Q: What does LAK on r2SCAN geometries give for an In atom (neighbours O at 2.03, 2.17, 2.25 and 2.33 Å; nearest metal In at 2.99 Å; 2.25 Å from the defect) with the most spin in its sphere at an O vacancy holding one H (charge 0; as H on metal; the missing O was bonded to 2 In and 2 Zn; nearest metals In at 1.8 Å, In at 2.2 Å, Zn at 2.3 Å, Zn at 2.5 Å and Ga at 4.0 Å) in low-density a-InGaZnO4 model with ρ = 5.24 g·cm⁻³ (remark: not checked against measurements; a learned potential made the glass; the isotropic part lacks core polarization; this form is never the stable one in HSE06)?
A: The isotropic hyperfine interaction with the indium-115 nucleus is 4101 MHz, the principal ¹¹⁵In hyperfine coupling constant of least magnitude is 4020 MHz, the ¹¹⁵In hyperfine coupling tensor principal component (intermediate in magnitude) is 4029 MHz and the ¹¹⁵In hyperfine coupling tensor principal component (largest in magnitude) is 4255 MHz.

Task: estimate the LAK on r2SCAN geometries result for β-Ga2O3 (C2/m) containing Zr_Ga defects at 9.5×10²⁰ cm⁻³ (2.5% of all Ga sites) (neutral impurity under periodic boundary conditions, site surrounded by 6 O, cell held at the undoped r2SCAN lattice, without spin-orbit coupling) (remark: not checked against measurements).
Answer: shift of the valence band maximum on doping, referenced to the host atomic cores -0.040 eV, Bloch character retained by the valence band edge 96 %, Zr share of the VB edge 0.0 %, CBM shift upon doping, with host-core alignment 0.045 eV, spectral weight retained by the conduction band edge 97 % and projection of the CBM state onto Zr 0.6 %

Task: estimate the r2SCAN+rVV10 result for layered hexagonal AlN, held flat (on a wurtzite-phase (0001) template at +3% epitaxial strain).
Answer: effective coordination number of aluminum 4.2, mean interatomic distance from Al to its bonded neighbors 1.895 Å, effective coordination number of nitrogen 4.2 and mean interatomic distance from N to its bonded neighbors 1.895 Å

Q: What does ωB97M-V without VV10//ωB97X-D3(BJ) give for gaseous CHFI (name: fluoroiodomethyl radical)?
A: The μ is 1.03 D.

Q: What does ωB97M-V//ωB97X-D3(BJ) give for the abstraction reaction MoOCl4 + H → MoOCl3 + HCl in the gas phase (remark: this method missed its lab check on activation energies)?
A: The activation enthalpy at 298 K relative to the separated reactants on the doublet surface is 3.8 kJ/mol.

Q: What does PBEsol ΔSCF on r2SCAN geometries give for a defect pair of a substitutional germanium atom and a substitutional zinc atom in Si (charge -2, atom: Ge with 3 Si at 2.38 Å and 1 Zn at 2.39 Å, part of the defect) (remark: such values missed their lab check; one k-point can split like atoms by about 0.3 eV)?
A: The Ge 2p core-level binding energy shift relative to substitutional Ge on the Si site in charge state 0 is -1.13 eV.

Q: What does r2SCAN give for a Zr atom (bonded to 8 O at 2.03 to 2.67 Å; 5.4 Å into the orthorhombic Hf0.5Zr0.5O2 from the electrode's outer plane that the polarization points away from) in a stack of W(001)/o-Hf0.5Zr0.5O2/W(001) capacitor with an excess of 6.0 O/nm² (remark: one small model of the interface; the stack has a lower, rebuilt form)?
A: The zirconium net charge from Bader partitioning of the ground-state density is 2.70 e.

Q: What does r2SCAN give for a Zn atom (bonded to 4 O; 2.30 Å from the defect) at interstitial H (charge -1; as H on metal; nearest metals In at 1.8 Å, Zn at 1.9 Å, Zn at 1.9 Å, Zn at 2.3 Å and Ga at 3.2 Å) in amorphous oxide with a metal composition of In:Ga:Zn = 2:1:1 (remark: not checked against measurements; a learned potential made the glass; usually not the lowest form at this charge; without the cell's charged background, about 0.2 eV higher per unit of positive charge; with the core hole its sign may differ)?
A: The initial-state zinc 1s core-electron binding energy minus its mean value in the film without defects is -0.63 eV and the Zn 1s binding energy shift in the initial-state approximation, relative to the same atom without the defect is -0.17 eV.